Within GGA-PBEsol, diffusion of the O interstitial or interstitialcy along the (11-21) twin boundary in WC-type TaN (remark: not checked against measurements) is found to have a defect segregation energy with respect to bulk TaN (negative = bound) of -1.36 eV.